At the AMSET without the carriers' screening of phonons (r2SCAN's bands fitted to HSE06's, with spin-orbit coupling) level, cubic BaSnO3 (Pm-3m) shows a mobility of holes at 900 K by AMSET of 1 cm²/(V s), a peak power factor with holes at 900 K by AMSET of 6.1 μW/(cm K²), a Seebeck coefficient with 10¹⁹ holes per cm³ at 900 K by AMSET of 646 μV/K, a peak figure of merit with holes at 900 K for an assumed lattice of 0.48, a mobility of holes at 900 K by AMSET along the second-best axis of 1 cm²/(V s) and a rate at which polar phonons scatter holes in the pure crystal at 900 K of 1187.6 per ps. According to r2SCAN, for the best-conducting or the mean polarisation, Br2C3Zr4 (P-3m1) (remark: above a zero of ε1 at 1.67 eV that is too damped to count) has an energy of the lowest plasmon for the best-conducting or the mean polarisation of 19.99 eV.